{"compound": "Cd4S3O", "space_group": "P-43m", "method": "PBEsol", "ΔH_mix relative to CdO (F-43m) and CdS (F-43m) [meV atom⁻¹]": 39.89}
{"compound": "Cd2SO", "space_group": "P-4m2", "method": "PBE+D3(BJ)", "remark": "doubtful: the cell and its end members may not have kept one structure", "ΔH_mix relative to CdO (F-43m) and CdS (F-43m) [meV atom⁻¹]": 51.07}